Calculated properties

Zn_Hf near the a-HfO2/a-InGa3Zn2O8 interface (0.1 Å into the amorphous InGa3Zn2O8 from interface 1, at a site bonded to 6 O) was studied in hybrid DFT (HSE06) (remark: one site in one model; a metastable level; includes a wider rearrangement of the stack; not converged with the cell's size; its depth differs with its charge; this method missed its lab check), where its transition level above valence band of amorphous InGa3Zn2O8 (-1/-2) equals 1.57 eV, its transition level below conduction band of amorphous InGa3Zn2O8 (-1/-2) equals 1.29 eV, its transition level above valence band of amorphous HfO2 (-1/-2) equals 1.01 eV and its transition level below conduction band of amorphous HfO2 (-1/-2) equals 4.54 eV.